Compound & Space group & Case & Theory & Remark & Result \\
\hline
Ta$_{2}$N & P$\bar{3}$1m & V_N–F complex, lowest-energy N site, F coordinated by 4 Ta and 2 N & RPBE on rescaled r2SCAN geometries & not checked against measurements; includes the vacancy's move to another kind of site & binding energy of interstitial F to the vacancy (positive if they attract, without zero-point energy) 0.83 eV; binding energy of interstitial F to the vacancy (positive if they attract, with zero-point energy from r2SCAN) 0.83 eV \\
TaN & P$\bar{6}$2m & V_Ta–F complex, energetically most favorable Ta site, F adjacent to 3 Ta and 6 N & r2SCAN & not checked against measurements & binding energy of interstitial F to the vacancy (positive if they attract, without zero-point energy) 1.90 eV; binding energy of interstitial F to the vacancy (positive if they attract, with zero-point energy) 1.91 eV \\